Calculations on Y2Mg3Cu (P6_3/mmc) with r²SCAN yield an electric field gradient (EFG) Vzz at yttrium nuclei of 1.44 ×10²¹ V/m², an electric field gradient asymmetry η at the yttrium nucleus of 0.00, an electric field gradient (EFG) Vzz at magnesium nuclei of 0.45 ×10²¹ V/m², an electric field gradient asymmetry η at the magnesium nucleus of 0.23, an absolute value of the nuclear quadrupole coupling constant of magnesium of 2.16 MHz and a highest-frequency Mg NQR line of 0.642 MHz.

Calculations on K4AsH (C2/c) with r2SCAN+rVV10 yield an E_above_hull of 65 meV/atom, a cohesive energy of 1.87 eV per atom and a D_calc of 1.78 g/cm3.

Calculations on C11H8O4 (P-1) with r2SCAN+rVV10 yield a mean Bader charge on carbon atoms of 0.37 e, a mean Bader charge on hydrogen atoms of 0.09 e and a mean Bader charge on oxygen atoms of -1.19 e.

With r²SCAN, we obtain for V5Cr4Ni (P4/mmm) a volume scaling exponent of the magnetic moment of 4.09 and a bulk modulus of 146 GPa.

With r²SCAN, we obtain for Ru2AlP (Cmcm) a minimum ruthenium–phosphorus bond distance d_min of 2.35 Å and a minimum ruthenium–aluminum bond distance d_min of 2.62 Å.

Calculations on C15H12ClN3O (P-1) with r2SCAN+rVV10 yield a mh* (26° from a*) of 9.9 m_e, a hole effective mass at 6° from [10−1] of 17 m_e and a hole mass 5° off the (010) normal of 41 m_e.

With r²SCAN, we obtain for Y3Ir8B6 (Fmmm) an elastic stiffness constant C44 of 118 GPa, an elastic stiffness constant C55 of 116 GPa and an elastic stiffness constant C66 of 134 GPa.

With r²SCAN, we obtain for Ca2Pd2Cu (Fdd2) a width of the hyperbolic region of 0.00 eV and an average interband contribution to Im(ε) in the 800–2500 nm range of 34.